Simulation summary

[r²SCAN] HfTiSnC (P-3m1): Ti quadrupolar coupling magnitude = 11.8 MHz, Ti NQR frequency ν_NQR (highest line) = 2.54 MHz, Sn-site Vzz = -29.0 ×10²¹ V/m², asymmetry parameter η of the Sn EFG tensor = 0.00